diffusion of the Al self-interstitial along the (112)[1-10] symmetric tilt grain boundary in θ-CuAl2 was studied in DFT-PBEsol (remark: not checked against measurements; the defect's lowest form includes an antisite, and might come apart), where its segregation energy of the defect from the CuAl<sub>2</sub> lattice interior (negative = trapped at the boundary) equals -1.10 eV.